{"formula": "antipolar o-ZrO2 (001) film (Pbca, freestanding, 6 cation layers thick)", "case": "indexed on a 10.1 × 5.3 × 5.1 Å cell, clean surfaces, 1 Ge substituting for Zr per 53 Å² cell, dopants in the central layers", "xc": "r²SCAN+rVV10", "remark": "not checked against measurements", "dopant solution energy (source: rutile GeO2, sink: monoclinic ZrO2) [eV per Ge]": 1.114, "absolute change on doping in the vacuum-level difference between the two faces [eV]": 0.14}